DFT results

Calculations on CrS2 [R3m, No. 160] with rVV10 yield a conduction-band effective mass of 1.37 m_0. Calculations on Mn3FePdNi5 [Pmm2] with DFT-PBEsol yield a ν_VRH of 0.316, a polycrystalline longitudinal sound velocity of 5.266 km/s, a transverse wave speed cT in a polycrystalline solid of 2.732 km/s and a Debye temperature derived from elastic moduli of 401.7 K. With DFT (r2SCAN), we obtain for the IrRuBaAs2 (1 0 0) surface [I-4m2, No. 119] (slab thickness = 4.1 Å) an average nearest-neighbor distance of 2.552 Å, a film thickness (nucleus to nucleus) of 4.153 Å and a closest atom–atom distance of 2.351 Å. Calculations on the ZrSb (0 1 0) surface [Cmcm, No. 63] (slab thickness = 5.2 Å) with DFT (LDA) (remark: doubtful: it includes the strain energy of another functional's geometry) yield an E_surf of 1.13 J/m2.